formula, space group, case, theory, site-averaged tellurium 3d5/2 XPS binding energy calculated with a core hole [eV], span of 3d5/2 XPS binding energies over all tellurium sites [eV]
ZrTe2Br5, C2/m, -, "r2SCAN, with a core hole", 572.78, 0.36
YTe5, "P4/nmm, No. 129", element: Te, "r2SCAN, with a core hole", 572.39, 0.75